AsNbO4 [P-1], neutral Cu interstitial, 36-atom cell by r2SCAN+D3(BJ) → largest displacement magnitude among host-lattice atoms 0.126 angstrom
W2TiMoS8 (tungsten titanium molybdenum sulfide) [P3m1], neutral interstitial H atom, simulation box of 48 atoms by r2SCAN+D3(BJ) → largest displacement magnitude among host-lattice atoms 0.144 angstrom
KZnB3O6 [P-1], neutral interstitial Zn, simulation box of 44 atoms by DFT-HSE06 → largest displacement magnitude among host-lattice atoms 0.537 angstrom
HfGe3O8 [P2/m], neutral interstitial Li atom, simulation box of 48 atoms by DFT-r2SCAN → largest displacement magnitude among host-lattice atoms 0.230 angstrom
SrMg4AgZn2 intermetallic [R-3m], neutral interstitial Mg, simulation box of 32 atoms by DFT-PBEsol → largest displacement magnitude among host-lattice atoms 0.769 angstrom
La2NiS (lanthanum nickel sulfide) [Cmcm], neutral interstitial S, simulation box of 32 atoms by DFT-r2SCAN → largest displacement magnitude among host-lattice atoms 1.070 angstrom
La2Cr2C3 (lanthanum chromium carbide) [C2/m], neutral interstitial H atom, simulation box of 28 atoms by DFT-r2SCAN → largest displacement magnitude among host-lattice atoms 0.093 angstrom
Rb2CuF5 [P4/mmm], neutral Cu interstitial, 32-atom cell by DFT-r2SCAN → largest displacement magnitude among host-lattice atoms 0.607 angstrom
BaPd4SnP2 (barium palladium tin phosphide) [P4/mmm], neutral Pd vacancy, simulation box of 32 atoms by DFT-r2SCAN → largest displacement magnitude among host-lattice atoms 0.235 angstrom
In2NAs [P1], neutral interstitial F atom, simulation box of 24 atoms by DFT-r2SCAN → largest displacement magnitude among host-lattice atoms 0.134 angstrom
CaPS3 [R-3], neutral interstitial Ca, simulation box of 40 atoms by r2SCAN+D3(BJ) → largest displacement magnitude among host-lattice atoms 0.378 angstrom
Ge5Si7 [P-4m2], neutral interstitial Ge, simulation box of 48 atoms by DFT-r2SCAN → largest displacement magnitude among host-lattice atoms 0.116 angstrom
BaAg2F8 (barium silver fluoride) [I422], neutral interstitial O atom, simulation box of 33 atoms by DFT-r2SCAN → largest displacement magnitude among host-lattice atoms 1.396 angstrom
Ba2AgZn3In4 intermetallic [P-4m2], neutral interstitial H atom, simulation box of 30 atoms by DFT-r2SCAN → largest displacement magnitude among host-lattice atoms 0.294 angstrom
HfTi3N [Pmn21], neutral Hf interstitial, 30-atom cell by DFT-r2SCAN → largest displacement magnitude among host-lattice atoms 2.994 angstrom
Ba3Au4Al4 intermetallic [I-42m], neutral interstitial Au, simulation box of 33 atoms by DFT-r2SCAN → largest displacement magnitude among host-lattice atoms 0.970 angstrom